Simulation summary

At the PET-OMat-S (machine-learned potential) level, rhombohedral MgZrN₂ (magnesium zirconium nitride) (R3̄m, no. 166) (-3% biaxial strain parallel to (0001)) shows a strain energy of 32.49 meV per atom and a mean in-plane stress σ∥ (positive = tensile) of -15.56 GPa.

At the PET-OMat-S (machine-learned potential) level, tetragonal AgGaS₂ (ε_biax = +3% in the (110) plane, all other strains zero) shows a strain energy of 15.82 meV per atom and a mean in-plane stress σ∥ (positive = tensile) of 3.555 GPa.

According to PBEsol, tetragonal Zn₄SSe₃ (I4̄2m, no. 121) (+2% [001] uniaxial strain, lateral dimensions fixed) has a strain energy of 2.463 meV per atom and a uniaxial stress (tension positive) of 1.820 GPa.

At the vdW-DF3-opt1 level, monoclinic Al₂GaB₂P₅ (Cm, no. 8) (+3% [010] uniaxial strain) shows a strain energy of 7.455 meV per atom and a uniaxial stress (tension positive) of 4.772 GPa.

At the r2SCAN level, SrCa3O4 (Pm-3m) (+3% biaxial strain in the (001) plane) shows a strain energy of 17.73 meV per atom and a mean in-plane stress σ∥ (positive = tensile) of 5.953 GPa.

According to rVV10, monoclinic ZrS₂Br₂ (C2/m, no. 12) (ε_biax = +2% in the (001) plane, all other strains zero) has a strain energy of 5.480 meV per atom and a mean in-plane stress σ∥ (positive = tensile) of 1.584 GPa.

According to PET-OMAD-S (machine-learned potential), orthorhombic CsRbAgSb (cesium rubidium silver antimonide) (Ama2, no. 40) (ε_biax = +3% in the (001) plane, all other strains zero) has a strain energy of 8.128 meV per atom and a mean in-plane stress σ∥ (positive = tensile) of 1.025 GPa.

At the MACE-MPA-0 (machine-learned potential) level, Cu2HgSnS4 (I-42m) (-2.4% uniaxial strain along [100]) shows a strain energy of 1.188 meV per atom and a uniaxial stress (tension positive) of -0.690 GPa.